Simulation summary

crystal	symmetry	theory	lowest Γ-point phonon frequency excluding acoustic modes (imaginary reported as negative) [1/cm]
Ti5TaCo4	P4/mmm	MACE-MPA-0 (machine-learned potential)	51.96
Co2Ag2Cu	R3m	GGA-PBEsol	56.80